At the optB88-vdW level, ordered Cs0.5Rb0.5LaO2 (P-6m2, #187) shows a formation energy from the elements of -3.00 eV per atom.
At the GGA-PBEsol level, GaAlNi3W (P4mm, #99) shows a formation energy from the elements of -0.35 eV per atom.
At the HSE level, In6Al2O (Fm-3m) (remark: doubtful: it includes the strain energy of another functional's geometry) shows a formation energy from the elements of 0.01 eV per atom.
At the rev-vdW-DF2 level, CuYSTe (R-3m, #166) shows a formation energy from the elements of -1.21 eV per atom.